We ran r²SCAN on r²SCAN+rVV10 geometries on one CO2 molecule in CH2-bridged OSG (SiCOH) with CH2 at 25% of the bridging sites (modeled as Si32C16O48H32) (most favorable site in one cell, center to nearest glass atom 2.7 Å before insertion, shortest contact after insertion 2.53 Å for O–H) (remark: not checked against measurements; the glass is a bond-switching model) and found that its solution energy E_sol (gas-phase reference, negative = bound) is -0.16 eV.

When the etch step HF(g) → F (on 1 Mo) + H (on 2 Mo) (HF splitting its H-F bond, starting over Mo and S) on monolayer MoS2, with one top S in 16 missing (periodic slab with a lateral area of 1.40 nm²) is calculated with rev-vdW-DF2//r²SCAN+rVV10 (remark: not checked against measurements), the adsorption energy E_ads before reaction (negative = exothermic) is -0.20 eV and the product energy minus the sum of the isolated reactant energies is -0.08 eV.

We ran RPBE + Boltzmann transport on hcp Ru [P6_3/mmc] and found that its EMFP at 295 K, ∥ a (ρλ product / phonon-limited resistivity) is 6.87 nm, its electron mean free path λ along c at 295 K, from the ρλ product and the phonon-limited resistivity is 6.57 nm, its current-weighted electron mean free path along the a axis at 295 K is 8.37 nm and its current-weighted electron mean free path along the c axis at 295 K is 7.94 nm.

We ran rev-vdW-DF2 on SiBrI* dissociation to SiBr* and I* on C54-phase TiSi2(131) with mixed Si/Ti termination (indexed with a < b < c) (remark: this method missed its lab check; a bond is so stretched that an adsorbate may be little more than its pieces; a lower path, on which other bonds change too, may exist; the barrier may be far too high, as the path may not begin at the reactant's lowest pose; the path may not begin at the reactant's pose) and found that its E_TS − E_IS, with the adsorbed reactant as initial state is 1.08 eV.

We ran PBE0-D3(BJ)//ωB97X-D3(BJ) on the gas-phase silylation Hf(CH3O)4 + Si2H6 → Hf(CH3O)3(SiH3) + SiH3OCH3 (remark: not checked against measurements) and found that its 298 K activation enthalpy for the singlet channel measured from the separated-reactant asymptote is 73.2 kJ/mol.

When indium-doped zinc blende Al0.83Sc0.17N, 8.33 at.% on the cation sublattice (unstressed, disorder represented by a single Al36Sc8In4N48 quasirandom cell) is calculated with HSE06 on r²SCAN+rVV10 geometries (remark: not checked against measurements), the VBM position with the wurtzite VBM as zero, anion-aligned is -0.13 eV and the CBM relative to wurtzite CBM (aligned at the anions) is -0.44 eV.

When the gas-phase reaction HfCpCl3 + Si(OSiH3)3 → HfCpCl2 + SiCl(OSiH3)3 (second reactant: a molecular model of an E′ centre, which is a threefold Si with an unpaired electron; surface modeled: silica) is calculated with ωB97X-D3(BJ), the ΔS_rxn at 298 K and 1 bar is -6.0 J/(mol K) and the ZPE contribution to the enthalpy of reaction is 2.4 kJ/mol.

We ran HSE06 on a Si dangling bond (backed by two Si and one O) near the interface of SiO2 on Si0.75Ge0.25(001) strained to Si (0.7 Å into the Si0.75Ge0.25 from interface 2, total charge -1, reaction: Si-H + H in a bond of the channel → bare Si + H2) (remark: one path at one site in one model; the bonds that change differ from those named; this method missed its lab check) and found that its energy barrier from the initial state to the transition state is 1.05 eV.

We ran harmonic transition-state theory on optB88-vdW//rev-vdW-DF2 on MoCl2_ads + H_ads → MoCl_ads + HCl_ads on the Si termination of hexagonal MoSi2(10-11) (remark: the same calculation in rev-vdW-DF2 missed its lab check on barriers; the saddle is only one stage's, and another may be higher; the path may not begin at the reactant's pose; DFT didn't follow the whole path) and found that its log10 of the site-normalized backward rate constant in s⁻¹ at unit coverages, 300 °C is 11.0.

We ran rev-vdW-DF2 on IrO(EtCp) adsorbed on Ir(111) (remark: this method missed its lab check) and found that its formation energy relative to Ir(s), CH4(g), H2O(g) and H2(g) is 6.52 eV.

When the reaction MoH(CO)3* → MoH(CO)2* + CO* on Mo(110) is calculated with r²SCAN+rVV10//rev-vdW-DF2 (remark: the same calculation in rev-vdW-DF2 missed its lab check), the E_TS − E_IS, with the adsorbed reactant as initial state is 0.18 eV.

When F-43m InP with [Ge_P] = 1.2×10²¹ cm⁻³ (6.25% of P sites) (periodic impurity array (q = 0), undoped r2SCAN+rVV10 latt. params., w/o SOC) is calculated with TASK on r²SCAN geometries (remark: not checked against measurements), the Fermi energy below the valence band edge for jellium doping of the pure host to the same hole density is 0.283 eV.